Simulation summary

crystal; space group; case; method; remark; result
LiO4RbW; P63; -; r²SCAN; doubtful: the cell is unstable against strain in DFT; "Hill shear modulus 9.47 GPa; Hill-averaged Young's modulus 25.43 GPa; C11 39.87 GPa; C12 18.72 GPa; C13 17.04 GPa; C33 59.37 GPa"
AgGa2IS3; Cm; -; GGA-PBEsol; -; "Hill shear modulus 18.24 GPa; Hill-averaged Young's modulus 47.54 GPa; Poisson's ratio (Voigt–Reuss–Hill average) 0.303; longitudinal wave speed cL in a polycrystal 3.735 km s⁻¹; speed of sound (shear waves, polycrystal) 1.985 km s⁻¹"
Br2I2Na2Zn; P1; -; r²SCAN; -; "Hill shear modulus 2.34 GPa; Hill-averaged Young's modulus 6.40 GPa; Poisson's ratio (Voigt–Reuss–Hill average) 0.364; longitudinal wave speed cL in a polycrystal 1.820 km s⁻¹; speed of sound (shear waves, polycrystal) 0.841 km s⁻¹"
CsGdTe2; P63/mmc; -; MACE-MPA-0 (machine-learned potential); -; "Hill shear modulus 14.77 GPa; Hill-averaged Young's modulus 37.14 GPa; C11 41.26 GPa; C12 14.20 GPa; C13 16.99 GPa; C33 53.51 GPa"
AuBa4Ru; C2/m; -; MACE-MPA-0 (machine-learned potential); -; "Hill shear modulus 5.89 GPa; Hill-averaged Young's modulus 15.26 GPa; Poisson's ratio (Voigt–Reuss–Hill average) 0.296; longitudinal wave speed cL in a polycrystal 1.993 km s⁻¹; speed of sound (shear waves, polycrystal) 1.073 km s⁻¹; θD from the mean sound velocity 99.65 K"
ordered BaHf0.75Ti0.25O3; Amm2; -; SevenNet-l3i5 (machine-learned potential); -; "Hill shear modulus 90.99 GPa; Hill-averaged Young's modulus 225.8 GPa; Poisson's ratio (Voigt–Reuss–Hill average) 0.241; longitudinal wave speed cL in a polycrystal 5.942 km s⁻¹; speed of sound (shear waves, polycrystal) 3.472 km s⁻¹; θD from the mean sound velocity 469.4 K"
NaPbSb; P63mc; -; PET-OMAD-S (machine-learned potential); -; "Hill shear modulus 13.67 GPa; Hill-averaged Young's modulus 34.37 GPa; C11 42.64 GPa; C12 16.03 GPa; C13 17.24 GPa; C33 29.29 GPa"
C2HfNi; P4/nmm; -; PET-OMat-S (machine-learned potential); -; "Hill shear modulus 114.9 GPa; Hill-averaged Young's modulus 295.0 GPa; C11 375.1 GPa; C12 170.2 GPa; C13 119.2 GPa; C33 488.0 GPa"
C44H34N2Se6; P-1; -; rVV10; -; "Hill shear modulus 5.57 GPa; Hill-averaged Young's modulus 14.63 GPa; Poisson's ratio (Voigt–Reuss–Hill average) 0.312"
Pd6RuZn; P4/mmm; -; MACE-MPA-0 (machine-learned potential); -; "Hill shear modulus 64.02 GPa; Hill-averaged Young's modulus 169.8 GPa; C11 213.0 GPa; C12 143.4 GPa; C13 135.3 GPa; C33 208.1 GPa"
Al4Fe5V; P4/mmm; -; GGA-PBEsol; -; "Hill shear modulus 122.0 GPa; Hill-averaged Young's modulus 305.6 GPa; C11 342.1 GPa; C12 144.3 GPa; C13 139.1 GPa; C33 319.9 GPa"
ordered Mg0.5Hg0.5SnSe2; P2/m; -; PET-OMat-S (machine-learned potential); -; "Hill shear modulus 17.17 GPa; Hill-averaged Young's modulus 46.38 GPa; Poisson's ratio (Voigt–Reuss–Hill average) 0.350; longitudinal wave speed cL in a polycrystal 3.421 km s⁻¹; speed of sound (shear waves, polycrystal) 1.642 km s⁻¹; θD from the mean sound velocity 187.1 K"
Mg2SiTe4; I-42m; -; optPBE-vdW; -; "Hill shear modulus 10.09 GPa; Hill-averaged Young's modulus 26.53 GPa; C11 36.68 GPa; C12 13.62 GPa; C13 21.42 GPa"
ordered Hf1.5Ti0.5CTe; P-3m1; -; SevenNet-l3i5 (machine-learned potential); -; "Hill shear modulus 45.95 GPa; Hill-averaged Young's modulus 124.9 GPa; C11 221.2 GPa; C12 110.0 GPa; C13 117.2 GPa; C33 203.8 GPa"
MnFeCo20Cu2; Amm2; -; SevenNet-0 (machine-learned potential); -; "Hill shear modulus 58.57 GPa; Hill-averaged Young's modulus 155.0 GPa; Poisson's ratio (Voigt–Reuss–Hill average) 0.323; longitudinal wave speed cL in a polycrystal 5.003 km s⁻¹; speed of sound (shear waves, polycrystal) 2.558 km s⁻¹; θD from the mean sound velocity 384.2 K"
C2ErFe; Amm2; -; SevenNet-0 (machine-learned potential); -; "Hill shear modulus 60.56 GPa; Hill-averaged Young's modulus 161.5 GPa; Poisson's ratio (Voigt–Reuss–Hill average) 0.334; longitudinal wave speed cL in a polycrystal 5.323 km s⁻¹; speed of sound (shear waves, polycrystal) 2.659 km s⁻¹; θD from the mean sound velocity 388.2 K"
CoNi3PtGe; P3m1; -; MACE-MPA-0 (machine-learned potential); -; "Hill shear modulus 45.03 GPa; Hill-averaged Young's modulus 125.6 GPa; C11 308.0 GPa; C12 184.0 GPa; C13 130.5 GPa; C33 285.0 GPa"
Cd2HgSe2Te; P3m1; -; Stillinger-Weber (force field); -; "Hill shear modulus 22.73 GPa; Hill-averaged Young's modulus 58.92 GPa; C11 78.63 GPa; C12 31.67 GPa; C13 31.31 GPa; C33 87.26 GPa"
O6Sn2Ti; P-31m; keeping the ZrSn2O6 lattice; MACE-MPA-0 (machine-learned potential); -; "Hill shear modulus 78.65 GPa; Hill-averaged Young's modulus 194.5 GPa; C11 231.7 GPa; C12 93.27 GPa; C13 69.73 GPa; C33 188.8 GPa"
FeHf5Zn4; P4/mmm; -; GGA-PBEsol; -; "Hill shear modulus 51.19 GPa; Hill-averaged Young's modulus 136.2 GPa; C11 184.9 GPa; C12 108.5 GPa; C13 113.5 GPa; C33 161.2 GPa"
AlLa2Li3Sn4; P-4m2; -; PET-OMAD-S (machine-learned potential); -; "Hill shear modulus 28.64 GPa; Hill-averaged Young's modulus 72.24 GPa; C11 84.23 GPa; C12 37.35 GPa; C13 33.03 GPa; C33 78.92 GPa"
S5Se2Sn7; R-3m; -; PET-OMat-S (machine-learned potential); -; "Hill shear modulus 24.00 GPa; Hill-averaged Young's modulus 62.57 GPa; C11 85.00 GPa; C12 31.44 GPa; C13 44.18 GPa; C33 68.18 GPa"
Ba2UNiO6; Fm-3m; -; CHGNet 0.3.0 (machine-learned potential); -; "Hill shear modulus 42.35 GPa; Hill-averaged Young's modulus 112.9 GPa; C11 172.2 GPa; C12 82.82 GPa; C44 40.86 GPa; Poisson's ratio (Voigt–Reuss–Hill average) 0.333"
O4SbY; I41/amd; -; MACE-MPA-0 (machine-learned potential); -; "Hill shear modulus 46.64 GPa; Hill-averaged Young's modulus 123.5 GPa; C11 189.7 GPa; C12 55.31 GPa; C13 82.25 GPa; C33 253.0 GPa"